Simulation summary

Formula	Space group	System	Theory	Remark	Result
Co2FeMn	I-4m2, tetragonal	-	MEAM (force field)	not the ground state	elastic tensor component C44 91.59 GPa; isotropic Poisson ratio (VRH) 0.347; polycrystalline P-wave velocity 5.823 km/s; polycrystalline shear wave velocity 2.822 km/s; Debye temperature from elastic constants 418.9 K
Al4Sb3As	Amm2, orthorhombic	-	PBE+D2	-	harmonic average of the effective mass of holes over crystal directions 0.159 m0
VMgAsO6	Cm, monoclinic	+1.5% uniaxial strain along [001]	r²SCAN	-	V/N 12.3 Å³ per atom
PtSnS4	P3m1, trigonal	-	MACE-MPA-0+D3(BJ) (machine-learned potential)	without LO-TO splitting	highest phonon wavenumber at q = 0 (without LO–TO splitting) 340 cm-1